Calculated properties

formula; case; functional; remark; shortest bond length O-Hf [Å]; longest bond length O-Hf [Å]; hydrogen-bond length from H to its acceptor (accepted from N) [Å]
aminated m-HfO2(001) surface with bridging NH2 and bridging OH coverages of 3.8 and 3.8 nm⁻², respectively; "surface O atom (bonded to 2 Hf; accepting an H bond from N; 0.9 Å below the adsorbate-free surface's top heavy atom) beside reacted Hf(NMe2)4 (turned into C8H25HfN4 (with H from the slab, on N and O)), coverage 0.95 per nm²"; r²SCAN+rVV10; "the surface is metastable, as it has a lower form; other products may be lower"; 1.97; 2.07; 1.79